Simulation summary

Ta at the Σ13 (510)[001] symmetric tilt grain boundary in fcc Cu, substitutional at the most compressed Cu site, one solute per 0.98 nm²; r²SCAN (remark: this method missed its lab check); segregation energy from a substitutional site in bulk Cu (negative if bound): 0.75 eV
tungsten at the coincidence-lattice interface of copper (111) with the titanium-terminated (111) face of TiN, A = 0.66 nm² per solute, coincidence lattice of 4:3 surface meshes, azimuthal rotation 30°, TiN strained by -2.4% and -2.4%; RPBE (remark: not checked against measurements; an idealized interface, with no sites tried inside the TiN); segregation energy from a substitutional site in bulk Cu (negative if bound) (most stable site): -0.87 eV
Si at the coincidence-site interface formed by Cu(111) and wurtzite-type AlN(0001) with Al termination, A = 0.72 nm² per solute, coincidence lattice of 13:9 surface meshes, azimuthal rotation 13.9°, AlN strained by -2.2% and -2.2%; GGA-PBEsol (remark: not checked against measurements; an idealized interface, with no sites tried inside the AlN); segregation energy from a substitutional site in bulk Cu (negative if bound) (most stable site): -0.19 eV
Y at the Cu(111)/α-quartz SiO2(0001) coincidence interface with O-terminated SiO2, A = 0.66 nm² per solute, coincidence lattice of 4:1 surface meshes, azimuthal rotation 0°, SiO2 strained by 2.8% and 2.8%; RPBE (remark: not checked against measurements; an idealized interface, with no sites tried inside the SiO2; may depend strongly on the coverage); segregation energy from a substitutional site in bulk Cu (negative if bound) (most stable site): -4.68 eV
Co at the Cu(111)/α-Al2O3(0001) coincidence interface with O-terminated α-Al2O3, A = 0.72 nm² per solute, coincidence lattice of 13:4 surface meshes, azimuthal rotation 13.9°, Al2O3 strained by -4.2% and -4.2%; RPBE (remark: not checked against measurements; an idealized interface, with no sites tried inside the Al2O3; the host has moments that may be an artifact); segregation energy from a substitutional site in bulk Cu (negative if bound) (most stable site): -1.20 eV